Simulation summary

orthorhombic Sr4MnO5 [Pmmm, No. 47] by DFT (r2SCAN) => calculated density 5.13 g/cc, formation energy ΔE_cp relative to the most competing phases 18 meV/atom, cohesive energy of the solid 5.23 eV/atom, N(E_F) 0.11 per eV per atom
monoclinic B2P3 [Pm, No. 6] by r²SCAN+rVV10 => calculated density 2.85 g/cc, formation energy ΔE_cp relative to the most competing phases 27 meV/atom, cohesive energy of the solid 5.02 eV/atom
tetragonal UAsS [P4/nmm, No. 129] by DFT (r2SCAN) => calculated density 8.91 g/cc, formation energy ΔE_cp relative to the most competing phases -124 meV/atom, cohesive energy of the solid 5.25 eV/atom, N(E_F) 0.53 per eV per atom; vs measured: density = 9.326 g/cm³ (PbFCl type, X-ray diffraction)
tetragonal GeSiF8 [I4_1/a, No. 88] by r²SCAN+D4 => calculated density 3.05 g/cc, formation energy ΔE_cp relative to the most competing phases 9 meV/atom